Simulation summary

[transition-state theory on HSE06-D3(BJ)//r²SCAN+rVV10] SiO2(101) (α-cristobalite, 4.9 single silanols/nm²), reaction Ge-O-H* + GaMe3 → Ge-O-GaMe2* + CH4 (next cycle's ligand exchange; following O-H* + GeCl4 → O-GeCl3* + HCl and then O-GeCl3* + H2O → O-GeCl2(OH)* + HCl and then O-GeCl2(OH)* + H2O → O-GeCl(OH)2* + HCl and then O-GeCl(OH)2* + H2O → O-Ge(OH)3* + HCl; the grafted Ge is bonded to one O of the surface), 1.63 nm² supercell (remark: r2SCAN+rVV10 missed its lab check on barriers): base-10 log of the elementary-step rate constant, in s⁻¹, from the adsorbed initial state at 300 °C = 6.6, base-10 log of the elementary-step rate constant, in s⁻¹, from the adsorbed initial state at 400 °C = 7.5